PbS2 (I4/mcm, tetragonal) was studied in rev-vdW-DF2, where its density equals 6.34 g/cm³ and its energy above competing phases equals 22 meV/atom.

Measurements on CaO8Re2 (phase not stated) find a density of 4.94 g/cm³. CaO8Re2 (I-4, tetragonal) was studied in DFT-r2SCAN, where its density equals 5.50 g/cm³ and its cohesive energy equals 5.76 eV/atom.

Within DFT-r2SCAN, Nb3O8Tl (Pmmn, orthorhombic) is found to have a density of 5.28 g/cm³, an energy above competing phases of 6 meV/atom and a cohesive energy of 6.34 eV/atom.

CaF14Mo2 (R-3, rhombohedral) was studied in r²SCAN+U+rVV10, where its density equals 3.56 g/cm³ and its energy above competing phases equals 35 meV/atom.

Within r²SCAN+U, MoO8W2Y (P2/c, monoclinic) is found to have a density of 7.66 g/cm³ and an energy above competing phases of 63 meV/atom.

Within r²SCAN+rVV10, Al4Ge3O24Sb4Si (Pmm2, orthorhombic) is found to have a density of 5.83 g/cm³, an energy above competing phases of 24 meV/atom and a cohesive energy of 5.40 eV/atom.

Fe13O20 (P21/c, monoclinic) was studied in DFT-r2SCAN, where its density equals 5.29 g/cm³, its energy above competing phases equals 17 meV/atom and its cohesive energy equals 5.21 eV/atom.

Measurements on YB2 (P6/mmm) find a density of 5.05 g/cm³ (AlB2 type, calculated from lattice parameters). AlB2-type YB2 (P6/mmm) was studied in DFT-r2SCAN, where its density equals 5.04 g/cm³, its energy above competing phases equals -5 meV/atom, its cohesive energy equals 6.13 eV/atom and its states at Fermi level equals 0.28 per eV per atom.

AgBa4Mo5O20 (P-1, triclinic) was studied in r²SCAN+U, where its density equals 5.00 g/cm³ and its energy above competing phases equals 30 meV/atom.

Al6Mg4Te13 (I-43m, cubic) was studied in r²SCAN+rVV10, where its density equals 3.77 g/cm³, its energy above competing phases equals 148 meV/atom and its cohesive energy equals 3.28 eV/atom.

Within DFT-r2SCAN, AgF2Tl (Pnma, orthorhombic) (ISPIN = 1) is found to have a density of 8.55 g/cm³ and a cohesive energy of 3.17 eV/atom.

Within DFT-r2SCAN, CaGd3N8Tb4 (R-3m, rhombohedral) is found to have a density of 8.65 g/cm³, an energy above competing phases of 32 meV/atom and a states at Fermi level of 0.28 per eV per atom.

Nb8O21Pb (P2/c, monoclinic) was studied in DFT-r2SCAN, where its density equals 5.74 g/cm³, its energy above competing phases equals 0 meV/atom and its cohesive energy equals 6.60 eV/atom.

LaO6SbW (P212121, orthorhombic) was studied in DFT-PBEsol, where its density equals 6.61 g/cm³ and its energy above competing phases equals 72 meV/atom.

AlInO3 (R-3, rhombohedral) was studied in DFT-r2SCAN, where its density equals 6.00 g/cm³, its energy above competing phases equals 60 meV/atom and its cohesive energy equals 5.42 eV/atom.

Cd2(OH)F3·H2O (P1) was studied in r²SCAN+rVV10, where its density equals 4.83 g/cm³ and its cohesive energy equals 3.50 eV/atom.

L10 GaTi was studied in DFT-r2SCAN, where its density equals 6.33 g/cm³, its energy above competing phases equals -18 meV/atom, its cohesive energy equals 4.29 eV/atom and its states at Fermi level equals 0.61 per eV per atom.

Within DFT-r2SCAN, LaO6TaTi (P-31m, trigonal) is found to have a density of 6.26 g/cm³, an energy above competing phases of 59 meV/atom and a cohesive energy of 7.15 eV/atom.

In experiments on AgC2KN2 (P-31c), the density is 2.36 g/cm³ (298 K). AgC2KN2 (P-31c, trigonal) was studied in DFT-r2SCAN, where its density equals 2.42 g/cm³, its energy above competing phases equals 202 meV/atom and its cohesive energy equals 4.80 eV/atom.

Within DFT-r2SCAN, Hf2N11ScTi6 (C2/m, monoclinic) is found to have a density of 6.80 g/cm³, an energy above competing phases of 24 meV/atom, a cohesive energy of 6.71 eV/atom and a states at Fermi level of 0.27 per eV per atom.

In experiments on BaSe2 (ThC2 type, C2/c), the density is 4.94 g/cm³ (X-ray diffraction). Within r²SCAN+rVV10, BaSe2 (I4/mcm, tetragonal) is found to have a density of 5.25 g/cm³, an energy above competing phases of 12 meV/atom and a cohesive energy of 4.17 eV/atom.

Within r²SCAN+rVV10, Ge9Si4Sn2 (C2221, orthorhombic) is found to have a density of 4.71 g/cm³, an energy above competing phases of 48 meV/atom and a cohesive energy of 4.13 eV/atom.

Within DFT-r2SCAN, KSbO3-type Ir3La3O11 is found to have a density of 9.05 g/cm³, an energy above competing phases of -14 meV/atom, a cohesive energy of 5.99 eV/atom and a states at Fermi level of 0.19 per eV per atom.

Within DFT-r2SCAN, As4BaCs2K3Li3MgNi2S4 (P-1, triclinic) is found to have a density of 3.65 g/cm³, an energy above competing phases of 47 meV/atom and a cohesive energy of 3.35 eV/atom.